With transition-state theory on PBEsol, we obtain for a single Cu adatom at a close-packed step on Cu(100) with Mn in every other edge site (remark: the same calculation in r2SCAN+rVV10 missed its lab check on barriers; the added element's arrangement is assumed; the prefactor is assumed, and may be tenfold off) a Γex per path for step descent at 25 °C of 13000 s⁻¹, a Γex per path for step descent at 100 °C of 640000 s⁻¹, a Γex per path for step descent at 250 °C of 5.6e+07 s⁻¹ and a Γex per path for step descent at 400 °C of 6.6e+08 s⁻¹.
With transition-state theory on PBEsol, we obtain for a single Mo adatom at a close-packed step on Mo(110) with Co in every other edge site (remark: the same calculation in r2SCAN+rVV10 missed its lab check on barriers; the added element's arrangement is assumed; the prefactor is assumed, and may be tenfold off) a Γex per path for step descent at 25 °C of 6.9e+06 s⁻¹, a Γex per path for step descent at 100 °C of 8.8e+07 s⁻¹, a Γex per path for step descent at 250 °C of 1.6e+09 s⁻¹ and a Γex per path for step descent at 400 °C of 7.9e+09 s⁻¹.
Calculations on a single Rh adatom at a B-type step on Rh(111) with Zn in every other edge site with transition-state theory on r2SCAN+rVV10 with PBEsol's prefactor (remark: this method missed its lab check on barriers; the adatom is metastable, as it's lower once it enters or rearranges the surface; the slab's magnetism may be an artefact; the added element's arrangement is assumed; the prefactor is assumed, and may be tenfold off) yield a Γex per path for step descent at 25 °C of 1.7e+08 s⁻¹, a Γex per path for step descent at 100 °C of 1.2e+09 s⁻¹, a Γex per path for step descent at 250 °C of 1e+10 s⁻¹ and a Γex per path for step descent at 400 °C of 3.3e+10 s⁻¹.
Calculations on a single Ru adatom at a B step (with a triangular microfacet) of fcc Co(111) with transition-state theory on r2SCAN+rVV10 with RPBE's prefactor (remark: this method missed its lab check on barriers; the prefactor is assumed, and may be tenfold off; only a scale, as the barrier is under 3 kT) yield a Γex per path for step descent at 400 °C of 1.4e+11 s⁻¹.
With transition-state theory on RPBE with PBEsol's prefactor, we obtain for a single Ru adatom at a B step (with a triangular microfacet), with In in every third site of its edge, of Ru(0001) (remark: the same calculation in r2SCAN+rVV10 missed its lab check on barriers; the adatom is metastable, as it's lower once it enters or rearranges the surface; functionals disagree on its spin; the added element's arrangement is assumed; the prefactor is assumed, and may be tenfold off) a Γex per path for step descent at 25 °C of 6e+07 s⁻¹, a Γex per path for step descent at 100 °C of 5.4e+08 s⁻¹, a Γex per path for step descent at 250 °C of 6.7e+09 s⁻¹ and a Γex per path for step descent at 400 °C of 2.7e+10 s⁻¹.